Simulation summary

Task: estimate the r²SCAN molecular dynamics result for the recoil ejection of NH2 from the surface of GaN(10-10) with one NH<sub>2</sub> on each top Ga and one H on each top N (recoil: 4.192 eV to whole NH<sub>2</sub>, direction: outward normal, surface attachment: 1 N-Ga bond, depth of group's N below highest atom: 0.73 Å, cell: 0.99 nm², temperature: 0 K, one trajectory).
Answer: kinetic energy of the NH2 along the normal (at 7.94 fs) 3.07 eV, kinetic energy of the NH2 along the normal (at 16.9 fs) 1.78 eV, kinetic energy of the NH2 along the normal (at 30.4 fs) 0.87 eV, kinetic energy of the NH2 along the normal (at 48.4 fs) 0.51 eV, kinetic energy of the NH2 along the normal (at 70.9 fs) 0.32 eV and kinetic energy of the NH2 along the normal (at 97.9 fs) 0.24 eV